Compound & Symmetry & System & Functional & Remark & Result \\
\hline
GeMoSi$_3$Ti$_3$ & Pm, #6 & under uniaxial strain of -2% in the [100] direction & PET-MAD-S 1.6 (machine-learned potential) & - & V/N 15.0 A^3/atom \\
BiInSb$_2$Te$_6$ & R3m, #160 & - & r²SCAN+rVV10 & doubtful: it includes the strain energy of another functional's geometry & formation energy -0.23 eV per atom \\